DFT results

Crystal	Symmetry	Theory	Remark	Energy of mixing ΔE_mix (reference states: Hf₃MoSi₂ and Hf₃VSi₂, both in space group Cmmm) [meV/atom]
Hf6VMoSi4	C2/m	r²SCAN+rVV10	doubtful: it includes the strain energy of another functional's geometry	2.793